When ZrPt3S8 (space group #164) (in the Hf3ZrS8 lattice) is calculated with BEEF-vdW (remark: without LO-TO splitting), the top zone-centre optical mode is 316 cm^-1.
When GaAl2P2As (space group #156) (-1% strain applied along the [11-20] axis) is calculated with PBEsol (remark: without LO-TO splitting), the top zone-centre optical mode is 434 cm^-1.